β-Si3N4(0001) with 6.0 NH2 and 6.0 NH per nm², band of the antisymmetric N-H stretch of NH2 bonded to Hf and N (one mode per cell) at the reacting site after the step N-HfCl3* + N2H4 → N-HfCl2(NHNH2)* + HCl (earlier: HfCl4 binds at N-H and loses Cl as HCl), 1.5 nm² cell
functional: r2SCAN+rVV10
remark: such values missed their lab check in r2SCAN+rVV10; the product may have lower forms
ν̃_harm: 3506 cm-1
0→1 transition wavenumber (Morse oscillator estimate): 3336 cm-1
harmonic frequency with H replaced by D: 2592 cm-1